Calculated properties

the Hg2Pd9Ca (10-11) surface (space group R-3m) was studied in DFT-r2SCAN, where its surface energy equals 1.16 J/m2.
Within DFT-r2SCAN, the NbTaHf2C4 (001) surface (space group Imma) is found to have a surface energy of 1.75 J/m2.
Within DFT-r2SCAN, the (111) surface of Ta7WGe16 (space group P222) is found to have a surface energy of 1.15 J/m2.
Within DFT-r2SCAN, the V2NbO6 (100) surface (space group P4_2/mnm) is found to have a surface energy of 1.04 J/m2.
Within DFT-r2SCAN, the Pb3Pd5 (011) surface (space group P2/c) is found to have a surface energy of 0.82 J/m2.
the L12 Rh3Nb (111) surface was studied in DFT-r2SCAN, where its surface energy equals 2.53 J/m2.
Within DFT-r2SCAN, the AlNiNd (20-21) surface (space group P-62m) (spin polarisation off) is found to have a surface energy of 1.29 J/m2.
Within DFT-r2SCAN, the GaHo4SbS9 (110) surface (space group Aea2) (remark: perhaps lowered by a distortion) is found to have a surface energy of 0.66 J/m2.
the Sn7HgS8 (001) surface (space group Pmc2_1) was studied in r²SCAN+rVV10, where its surface energy equals 0.26 J/m2.
the In2Mg13PbAg4Te20 (112) surface (space group P1) was studied in r²SCAN+rVV10 (remark: may be polar), where its surface energy equals 0.46 J/m2.
Within r²SCAN+rVV10, the BiSr4LiTe3 (101) surface (space group Pnma) is found to have a surface energy of 0.66 J/m2.
Within DFT-r2SCAN, the wurtzite BAs (10-10) surface (space group P6_3mc) is found to have a surface energy of 1.25 J/m2.